Computed values

Q: What does r2SCAN+SOC give for Zr3AlSe [Cmcm]?
A: The enthalpy of formation is -0.77 eV per atom.

Task: estimate the r2SCAN result for HfSi3Ge3C7 [Cm].
Answer: enthalpy of formation 0.00 eV per atom

Q: What does LDA give for WMoSSe3 [P21/m] (remark: doubtful: it includes the strain energy of another functional's geometry)?
A: The enthalpy of formation is -0.76 eV per atom.

Q: What does PET-OMAD-S (machine-learned potential) give for TaW2S6 [Cm] (remark: doubtful: it includes the strain energy of another functional's geometry)?
A: The enthalpy of formation is -0.99 eV per atom.